DFT results

Calculations on the reaction RhCp(CO)2(g) + 5 (CH3)2NNH2(g) → Rh(s) + 5 CH3NCH2(g) + 5 HCN(g) + 2 CO(g) + 15/2 H2(g) with rev-vdW-DF2 (remark: this method missed its lab check, putting depositions too far uphill) yield an E_elec(products) − E_elec(reactants) of 9.98 eV, a Gibbs reaction energy at 200 °C, all gases at 1 bar each of -1.75 eV, a Gibbs reaction energy at 300 °C, all gases at 1 bar each of -3.70 eV and a Gibbs reaction energy at 400 °C, all gases at 1 bar each of -5.68 eV.
Calculations on the reaction MoCl4(g) + N2H4(g) → Mo(s) + N2(g) + 4 HCl(g) with RPBE//rev-vdW-DF2 (remark: this method missed its lab check, putting depositions too far uphill) yield an E_elec(products) − E_elec(reactants) of 0.29 eV, a Gibbs reaction energy at 200 °C, all gases at 1 bar each of -1.95 eV, a Gibbs reaction energy at 300 °C, all gases at 1 bar each of -2.32 eV and a Gibbs reaction energy at 400 °C, all gases at 1 bar each of -2.70 eV.
With optB88-vdW//rev-vdW-DF2, we obtain for the reaction Ru(dmpd)2(g) + 14 HCOOH(g) → Ru(s) + 28 CO(g) + 25 H2(g) (dmpd: 2,4-dimethylpentadienyl) (remark: this method missed its lab check, putting depositions too far uphill) an E_elec(products) − E_elec(reactants) of 33.06 eV, a Gibbs reaction energy at 200 °C, all gases at 1 bar each of 1.52 eV, a Gibbs reaction energy at 300 °C, all gases at 1 bar each of -3.72 eV and a Gibbs reaction energy at 400 °C, all gases at 1 bar each of -8.99 eV.
Calculations on the reaction WBr5(g) + 9/2 SiH3CH3(g) → WSi2(s) + 5/2 SiBr2(g) + 27/4 H2(g) + 9/2 CH3(g) with RPBE//rev-vdW-DF2 (remark: this method missed its lab check, putting depositions too far uphill) yield an E_elec(products) − E_elec(reactants) of 8.72 eV, a Gibbs reaction energy at 200 °C, all gases at 1 bar each of 2.81 eV, a Gibbs reaction energy at 300 °C, all gases at 1 bar each of 1.75 eV and a Gibbs reaction energy at 400 °C, all gases at 1 bar each of 0.69 eV.
Calculations on the reaction Rh(acac)(CO)2(g) + Al(C2H5)3(g) → RhAl(s) + CH3CCC(CH3)O(g) + CH3CHO(g) + 2 C2H4(g) + 2 CO(g) + 2 H2(g) (acac: acetylacetonate) with RPBE//rev-vdW-DF2 (remark: this method missed its lab check, putting depositions too far uphill) yield an E_elec(products) − E_elec(reactants) of 3.39 eV, a Gibbs reaction energy at 200 °C, all gases at 1 bar each of -1.38 eV, a Gibbs reaction energy at 300 °C, all gases at 1 bar each of -2.23 eV and a Gibbs reaction energy at 400 °C, all gases at 1 bar each of -3.07 eV.
With r2SCAN+rVV10//rev-vdW-DF2, we obtain for IrF6(g) + 3/2 CH3OH(g) → Ir(s) + 3/2 CO(g) + 6 HF(g) (remark: this method missed its lab check, putting depositions too far uphill) an E_elec(products) − E_elec(reactants) of -3.21 eV, a Gibbs reaction energy at 200 °C, all gases at 1 bar each of -6.86 eV, a Gibbs reaction energy at 300 °C, all gases at 1 bar each of -7.55 eV and a Gibbs reaction energy at 400 °C, all gases at 1 bar each of -8.25 eV.
Calculations on the reaction Ti(N(CH3)2)4(g) + 2 SiH3CH3(g) → TiSi2(s) + 4 CH3NCH2(g) + 4 H2(g) + 2 CH4(g) with optB88-vdW//rev-vdW-DF2 (remark: this method missed its lab check, putting depositions too far uphill) yield an E_elec(products) − E_elec(reactants) of 4.56 eV, a Gibbs reaction energy at 200 °C, all gases at 1 bar each of -0.34 eV, a Gibbs reaction energy at 300 °C, all gases at 1 bar each of -1.22 eV and a Gibbs reaction energy at 400 °C, all gases at 1 bar each of -2.11 eV.
With RPBE//rev-vdW-DF2, we obtain for the reaction TiCpCl3(g) + 3 Al(CH3)3(g) → TiAl(s) + AlCp(g) + AlCl3(g) + 9/4 C2H4(g) + 9/2 CH4(g) (remark: this method missed its lab check, putting depositions too far uphill) an E_elec(products) − E_elec(reactants) of 0.58 eV, a Gibbs reaction energy at 200 °C, all gases at 1 bar each of -1.60 eV, a Gibbs reaction energy at 300 °C, all gases at 1 bar each of -2.04 eV and a Gibbs reaction energy at 400 °C, all gases at 1 bar each of -2.46 eV.
Calculations on the reaction Mo(PF3)6(g) + 4 SiH3Cl(g) → MoSi2(s) + 6 PF3(g) + 2 SiCl2(g) + 6 H2(g) with rev-vdW-DF2 (remark: this method missed its lab check, putting depositions too far uphill) yield an E_elec(products) − E_elec(reactants) of 3.87 eV, a Gibbs reaction energy at 200 °C, all gases at 1 bar each of -2.92 eV, a Gibbs reaction energy at 300 °C, all gases at 1 bar each of -4.18 eV and a Gibbs reaction energy at 400 °C, all gases at 1 bar each of -5.44 eV.
With r2SCAN+rVV10//rev-vdW-DF2, we obtain for the reaction Ni(tmeda)Cl2(g) + 2 SiH3CH3(g) → NiSi2(s) + tmeda(g) + C2H2(g) + 4 H2(g) + 2 HCl(g) (tmeda: tetramethylethylenediamine) (remark: this method missed its lab check, putting depositions too far uphill) an E_elec(products) − E_elec(reactants) of 4.37 eV, a Gibbs reaction energy at 200 °C, all gases at 1 bar each of 0.74 eV, a Gibbs reaction energy at 300 °C, all gases at 1 bar each of 0.12 eV and a Gibbs reaction energy at 400 °C, all gases at 1 bar each of -0.52 eV.
Calculations on the reaction 6 Al(N(CH3)2)3(g) + 1/2 [ScCl3]2(g) → Al3Sc(s) + 3 AlCl(g) + 18 CH3NCH2(g) + 9 H2(g) with r2SCAN+rVV10//rev-vdW-DF2 (remark: this method missed its lab check, putting depositions too far uphill) yield an E_elec(products) − E_elec(reactants) of 34.43 eV, a Gibbs reaction energy at 200 °C, all gases at 1 bar each of 14.26 eV, a Gibbs reaction energy at 300 °C, all gases at 1 bar each of 10.75 eV and a Gibbs reaction energy at 400 °C, all gases at 1 bar each of 7.22 eV.
With optB88-vdW//rev-vdW-DF2, we obtain for the reaction CoCp(CO)2(g) + 2 SiH3CH3(g) → CoSi2(s) + 7/2 C2H2(g) + 2 CO(g) + 5 H2(g) (remark: this method missed its lab check, putting depositions too far uphill) an E_elec(products) − E_elec(reactants) of 9.25 eV, a Gibbs reaction energy at 200 °C, all gases at 1 bar each of 3.66 eV, a Gibbs reaction energy at 300 °C, all gases at 1 bar each of 2.68 eV and a Gibbs reaction energy at 400 °C, all gases at 1 bar each of 1.68 eV.